Simulation summary

Formula & System & Method & Remark & E(+2/0) − E$_{V}$, with E$_{V}$ of amorphous ZrO$_{2}$ [eV] \\
\hline
O interstitial near the amorphous ZrO$_{2}$/amorphous Al$_{2}$O$_{3}$ interface & 1.5 Å into the amorphous Al2O3 from interface 1, bonded to 1 Al + 3 Zr at charge +2, bonded to 3 Al + 1 Zr at charge -2 & TASK & one site in one model; the glass itself may hold the carrier; the defect moves or rebonds away from this site; its depth differs with its charge; the same calculation in HSE06 missed its lab check & 0.15 \\